DFT results

crystal; symmetry; system; experimental value; theory; remark; theoretical Eg^dir [eV]
La2Zr2O7; Fd-3m; -2.4% uniaxial strain along [001], other dimensions held; -; SCAN; -; 4.271
LaGe2SbTe5; P3m1; -; -; DFT-PBEsol; -; 0.657
ordered Zr0.5Ti0.5S2; P-3m1; -; -; DFT-HSE06; doubtful: the step to a band edge, which was taken from another method's bands, may not hold here; 1.073
4H-Si; -; -; Si (Fd-3m): smallest direct gap = 3.4 eV (298 K, at Γ); DFT-HSE06; -; 2.016
TiBaO3; Amm2; +3% uniaxial strain along [010]; unstrained TiBaO3 (tetragonal, P4mm): smallest direct gap = 3.05 eV (single crystal, 298 K, from k^2 extrapolation, optical absorption edge); r2SCAN0; -; 5.442
3C-GaP; -; +1% uniaxial strain along [110]; unstrained GaP (F-43m): smallest direct gap = 2.78 eV (298 K, at zone centre); GW (G₀W₀@PBE); -; 2.663
ordered Ti0.25Zr0.75O2; P2/m; on the lattice of TiRu3O8; -; DFT-HSE06; -; 4.884
ordered Sn0.5Si0.5O2; P2; at 1.5 GPa; -; HSE06@PBE; -; 4.037
Mo2W2S5Se3; P3m1; -1.5% biaxial strain in the (0001) plane; -; PBE+D3(BJ); -; 0.693
Zn2CdS3; P3m1; +3% uniaxial strain along [11-20], other dimensions held; -; DFT-PBE; -; 1.290
Ti2Yb2O7; Fd-3m; -; -; PBE0; 4f levels left out; 5.006
InSc4Y2N7; Cm; -2.25% uniaxial strain along [100]; -; mBJ; -; 1.827